Simulation summary

Calculations on FeCoAl4O8 (space group F-43m) with LDA+U (remark: not the ground state) yield a net spin moment of 0.5 μB/atom.
With PET-OMat-S (machine-learned potential), we obtain for intermetallic CoPtNi₄ (space group Pm) a formation energy from the elements of 0.0 eV per atom.
Calculations on intermetallic Ti₂IrGa₃ (space group R3̄m) (fixed Hf₂IrGa₃ cell) with HSEsol yield an electronic density of states near the Fermi level (within about 0.2 eV) of 0.435 states/eV per atom.
Calculations on magnesium beryllium selenide (MgBe₃Se₄) (space group P4̄3m) with r2SCAN yield an effective mass of electrons of 0.40 mₑ.
Calculations on AgIn2BiSe2 (space group I-4m2) with LDA (remark: doubtful: it includes the strain energy of another functional's geometry) yield a formation energy from the elements of -0.1 eV per atom.
With r2SCAN, we obtain for Al₃In₂P₃S₃ (space group Pmm2) a formation energy from the elements of -0.8 eV per atom.
With PBEsol, we obtain for CsCl-type PuSe an elastic constant C12 of 56.58 GPa, an elastic constant C44 of 46.74 GPa, a maximum local spin moment of 5.597 μ_B, a Poisson's ratio (Voigt–Reuss–Hill average) of 0.274, a longitudinal acoustic velocity (polycrystalline average) of 3.444 km/s and an aggregate shear-wave velocity V_S of 1.921 km/s.
Calculations on Cd₂GeTe₄ (space group I4̄2m) with HSE06 yield a formation energy from the elements of -0.3 eV per atom.